{"formula": "C6H10ClN3", "sg": "C2/c", "xc": "r²SCAN + spin-orbit coupling", "valence-band spin splitting [meV]": 0.00, "k-linear spin-splitting coefficient of the valence band [eV Å]": 0.00, "spin splitting of the conduction band [meV]": 0.00, "coefficient α of the linear-in-k spin splitting in the conduction band [eV Å]": 0.00}
{"formula": "K2MoO2(P2O7)", "sg": "C2/c", "xc": "r²SCAN + spin-orbit coupling", "valence-band spin splitting [meV]": 0.00, "k-linear spin-splitting coefficient of the valence band [eV Å]": 0.00, "spin splitting of the conduction band [meV]": 0.00, "coefficient α of the linear-in-k spin splitting in the conduction band [eV Å]": 0.00}